First-principles data

## silicon dangling bond with two Si neighbors and one O neighbor, near the interface of a HfO2/SiO2 bilayer on Si(001), 0.5 Å into the Si from interface 4, the lower (001) face of Si against SiO2, total charge +1, reaction: Si-H + H in a bond of the channel → bare Si + H2
HISS results
remark: one path at one site in one model; the same calculation in HSE06 missed its lab check
reactant-state energy measured from the separated neutral dangling bond, H2 in vacuum and a hole at the valence band maximum of silicon: -0.97 eV
E(TS) w.r.t. isolated neutral DB + gas-phase H2 + hole at E_VBM(Si): 0.43 eV
E_FS relative to isolated DB⁰ + H2(g) + h⁺ at the Si VBM: -0.50 eV

## unsaturated bond on a Si atom bonded to three other Si atoms, close to the interface of HfO2 on Si(001), 0.7 Å into the Si from interface 2, the lower (001) face of Si against HfO2, total charge +1, reaction: Si-H + H in a bond of the channel → bare Si + H2
HISS results
remark: one path at one site in one model; the same calculation in HSE06 missed its lab check
reactant-state energy measured from the separated neutral dangling bond, H2 in vacuum and a hole at the valence band maximum of silicon: -0.69 eV
E(TS) w.r.t. isolated neutral DB + gas-phase H2 + hole at E_VBM(Si): 0.36 eV
E_FS relative to isolated DB⁰ + H2(g) + h⁺ at the Si VBM: -0.12 eV

## Si4O5N2/Si(001), Si dangling bond (backed by three Si, a model of the Pb1 centre) near the interface, 1.0 Å into the Si from interface 2, total charge +1, reaction: Si-H + H in a bond of the channel → bare Si + H2
DFT-HSE06 results
remark: one path at one site in one model; the H2 is bound to the site; the reactants have a lower arrangement; this method missed its lab check
reactant-state energy measured from the separated neutral dangling bond, H2 in vacuum and a hole at the valence band maximum of silicon: -0.12 eV

## a Si dangling bond (backed by three Si) near the interface of SiO2 on Si(001), 0.7 Å into the Si from interface 2, total charge +1, reaction: Si-H + H on an anion → bare Si + H2
HISS results
remark: one path at one site in one model; an end point may not be fully relaxed; the reactants have a lower arrangement; the same calculation in HSE06 missed its lab check
reactant-state energy measured from the separated neutral dangling bond, H2 in vacuum and a hole at the valence band maximum of silicon: -0.17 eV